Simulation summary

DFT (LDA) gives ordered LiSr0.5Ca0.5Sb (space group P-3m1) (remark: doubtful: it includes the strain energy of another functional's geometry) a formation enthalpy of -0.99 eV per atom.

AM05 predicts that MgAl2Si2 (space group P-3m1) has a formation enthalpy of 0.02 eV per atom.